Within B3LYP+SOC, Hg2 S2 Te3 Zn3 [R3m] (strained +4.5% in shear between [1-100] and [11-20]) is found to have an energy relative to the unstrained structure of 3.642 meV per atom and a τ_shear of 0.892 GPa.
In2 S3 [C2/m] (+3% biaxial strain parallel to (001)) was studied in r2SCAN meta-GGA, where its energy relative to the unstrained structure equals 13.51 meV per atom and its average in-plane stress (tensile positive) equals 2.892 GPa.
3R-AgAlO2 (+0.8% biaxial strain parallel to (10-10)) was studied in B1WC, where its energy relative to the unstrained structure equals 1.669 meV per atom and its average in-plane stress (tensile positive) equals 3.522 GPa.
B2 FeSi (+2% biaxial strain parallel to (001)) was studied in PET-MAD-S 1.6 (machine-learned potential), where its energy relative to the unstrained structure equals 11.19 meV per atom and its average in-plane stress (tensile positive) equals 8.489 GPa.
Within DFT (PBEsol), GaAl4P2As3 [I-4m2] (-0.75% uniaxial strain along [110]) is found to have an energy relative to the unstrained structure of 0.295 meV per atom and a longitudinal stress in uniaxial tension (+) or compression (−) of -0.574 GPa.
Within DFT (PBEsol), I4 Na2 Pb1 [Cmmm] (+1.2% biaxial strain parallel to (001)) is found to have an energy relative to the unstrained structure of 0.682 meV per atom and an average in-plane stress (tensile positive) of 0.236 GPa.
Ge1 Hf1 O4 [Cmmm] (under biaxial strain of +3% in the (001) plane, other dimensions fixed) was studied in rMS-RPBEl, where its energy relative to the unstrained structure equals 21.16 meV per atom and its average in-plane stress (tensile positive) equals 10.56 GPa.
Within r2SCAN meta-GGA, Ag2 Cd1 Ge1 Se2 Te2 [C2] (-1.5% biaxial strain parallel to (100)) is found to have an energy relative to the unstrained structure of 1.791 meV per atom and an average in-plane stress (tensile positive) of -0.665 GPa.
Within r2SCAN meta-GGA, Ag2 S3 Sc2 Se1 [C2] (under biaxial strain of +2% in the (001) plane, other dimensions fixed) is found to have an energy relative to the unstrained structure of 7.278 meV per atom and an average in-plane stress (tensile positive) of 2.242 GPa.
ordered Si0.5Ge0.125Sn0.375 [R3m] (-1% biaxial strain parallel to (0001)) was studied in PET-OMAD-S (machine-learned potential), where its energy relative to the unstrained structure equals 1.622 meV per atom and its average in-plane stress (tensile positive) equals -1.056 GPa.
Within HSE06 hybrid DFT, As1 Ta1 Y1 [I4/mmm] (+2.25% biaxial strain parallel to (001)) is found to have an energy relative to the unstrained structure of 16.77 meV per atom and an average in-plane stress (tensile positive) of 5.561 GPa.
Within DFT (PBEsol), InGa2AlSb4 [I-4] (+3% uniaxial strain along [110]) is found to have an energy relative to the unstrained structure of 5.839 meV per atom and a longitudinal stress in uniaxial tension (+) or compression (−) of 2.036 GPa.
Within GAM, In5AlP4Sb2 [P3m1] (-1.5% uniaxial strain along [1-100]) is found to have an energy relative to the unstrained structure of 1.229 meV per atom and a longitudinal stress in uniaxial tension (+) or compression (−) of -1.001 GPa.
Within vdW-DF-C09, K1 O3 Ta1 [Pm-3m] (uniaxial strain ∥ [001]: -1.2%) is found to have an energy relative to the unstrained structure of 2.689 meV per atom and a longitudinal stress in uniaxial tension (+) or compression (−) of -5.785 GPa.
Within DFT (PBEsol), Hg1 S1 Se1 Zn1 [Cc] (uniaxial strain ∥ [010]: -1.2%) is found to have an energy relative to the unstrained structure of 0.677 meV per atom and a longitudinal stress in uniaxial tension (+) or compression (−) of -0.763 GPa.
FrRb2TaO4 [I-42m] (+1% biaxial strain in the (001) plane) was studied in r2SCAN+D3(BJ)-ATM, where its energy relative to the unstrained structure equals 0.742 meV per atom and its average in-plane stress (tensile positive) equals 0.513 GPa.
vacancy-ordered double perovskite Rb2SnBr6 (+2.25% biaxial strain parallel to (001)) was studied in DFT (PBEsol), where its energy relative to the unstrained structure equals 1.538 meV per atom and its average in-plane stress (tensile positive) equals 0.328 GPa.
F1 H1 O1 Zn1 [Pnma] (strained +3% in shear between [100] and [010]) was studied in r2SCAN meta-GGA, where its energy relative to the unstrained structure equals 0.938 meV per atom and its τ_shear equals 1.071 GPa.
Within PET-OMat-S+D3(BJ) (machine-learned potential), γ-InSe [R3m] (+2.25% shear strain between [1-100] and [11-20]) is found to have an energy relative to the unstrained structure of 0.909 meV per atom and a τ_shear of 0.468 GPa.
Within r2SCAN meta-GGA, Pb2 S1 Se2 Sn2 Te1 [Cm] (uniaxial strain ∥ [010]: -0.8%) (remark: doubtful: the cells may differ in a second way, such as a distortion that only some of them made, so their differences needn't come from the stated change) is found to have an energy relative to the unstrained structure of 0.808 meV per atom and a longitudinal stress in uniaxial tension (+) or compression (−) of -0.543 GPa.
Within MEAM (force field), B2 NiMn [Pm-3m] (+4.5% axial strain along [001] at fixed cross-section) is found to have an energy relative to the unstrained structure of 5.514 meV per atom and a longitudinal stress in uniaxial tension (+) or compression (−) of 2.884 GPa.
Within PBEsol+D3(BJ), Cs2SrMg2S4 [C2/m] (-0.8% biaxial strain in the (001) plane) is found to have an energy relative to the unstrained structure of 0.785 meV per atom and an average in-plane stress (tensile positive) of -0.582 GPa.
Mg1 Se3 Te2 Zn4 [Cm] (-2% biaxial strain parallel to (001)) was studied in r2SCAN meta-GGA, where its energy relative to the unstrained structure equals 5.501 meV per atom and its average in-plane stress (tensile positive) equals -1.735 GPa.
Er1 Fe2 Si2 [I4/mmm] (+1% biaxial strain parallel to (001)) was studied in SevenNet-l3i5 (machine-learned potential), where its energy relative to the unstrained structure equals 2.198 meV per atom and its average in-plane stress (tensile positive) equals 2.428 GPa.